DFT results

Q: What does r2SCAN shifted to the HSE06 gap give for Sr2PtN2 (I4/mmm, No. 139)?
A: The calculated onset above band gap is 0.24 eV and the direct absorption at 589 nm is 31 per μm.